r2SCAN meta-GGA gives WFe4Al5 intermetallic [P4/mmm, No. 123] a reflectance (450 nm) of 50 %, a reflectance (550 nm) of 54 %, a reflectance (633 nm) of 56 % and a reflectance (650 nm) of 56 %.
r2SCAN meta-GGA predicts that SrAgAu intermetallic [Pnma, No. 62] has an absorption of a small sphere in water (400 to 700 nm) of 30 μm²/μm³ and an absorption of a small sphere in water (700 to 1350 nm) of 8.4 μm²/μm³.
r2SCAN meta-GGA gives barium indium germanide (Ba2InGe2) [P4/mbm, No. 127] an absorption of a small sphere in water (400 to 700 nm) of 18 μm²/μm³ and an absorption of a small sphere in water (700 to 1350 nm) of 6.6 μm²/μm³.
r²SCAN+rVV10 gives AgRb4I2Br [P2/m, No. 10] a field gradient Vzz (Ag) of 0.58 ×10²¹ V/m², a field gradient's asymmetry (Ag) of 0.49, a field gradient Vzz (Br) of -0.79 ×10²¹ V/m², a field gradient's asymmetry (Br) of 0.56, a quadrupole coupling size (Br) of 5.92 MHz and a highest NQR line (Br) of 3.11 MHz.
r2SCAN meta-GGA gives Ru6SiP3 [P21/m, No. 11] an energy of formation of -0.4 eV per atom.
r²SCAN+rVV10 gives FrAmS2 [R-3m] a calculated band gap with spin-orbit coupling of 0.00 eV.
r2SCAN meta-GGA gives MoPdPt [Pmmm] a plasma frequency of 5.50 eV, a rms Fermi velocity of 5.27 ×10⁵ m/s, a resistivity times mean free path of 9.25 ×10⁻¹⁶ Ω m², a lowest plasma frequency of 3.91 eV, a highest plasma frequency of 7.10 eV and a resistivity times mean free path along best axis of 5.83 ×10⁻¹⁶ Ω m².
r2SCAN meta-GGA gives Y2Ga3Si2 [C2/m] a mean Bader charge (Y) of 1.55 e, a mean Bader charge (Ga) of -0.34 e and a mean Bader charge (Si) of -1.04 e.